Computed values

IrP3O9 (Cc), 193Ir Mössbauer spectroscopy / DFT-r2SCAN / site-averaged isomer shift δIS (rel. to Ir metal) -2.80 mm/s
GeIrSe (P21), 193Ir Mössbauer spectrum / DFT-r2SCAN / site-averaged isomer shift δIS (rel. to Ir metal) -0.32 mm/s
CoNi2Ir8 intermetallic (C2/m), 193Ir Mössbauer spectroscopy / DFT-r2SCAN / site-averaged isomer shift δIS (rel. to Ir metal) 0.40 mm/s
Ba4ZnIr3O12 (R-3m), 193Ir Mössbauer spectrum / DFT-r2SCAN / site-averaged isomer shift δIS (rel. to Ir metal) -0.35 mm/s
La2Ir5Ga2 (R-3m), 193Ir Mössbauer spectrum / DFT-r2SCAN / site-averaged isomer shift δIS (rel. to Ir metal) 0.40 mm/s
Nb5Ir4Pt intermetallic (P4/mmm), 193Ir Mössbauer spectroscopy / DFT-r2SCAN / site-averaged isomer shift δIS (rel. to Ir metal) 1.12 mm/s
Y2Sc5Ir3 intermetallic (Cmc2_1), 193Ir Mössbauer spectroscopy / DFT-r2SCAN / site-averaged isomer shift δIS (rel. to Ir metal) 2.32 mm/s
Sc4Ir3Pd intermetallic (P4/mmm), 193Ir Mössbauer spectroscopy / DFT-r2SCAN / site-averaged isomer shift δIS (rel. to Ir metal) 1.30 mm/s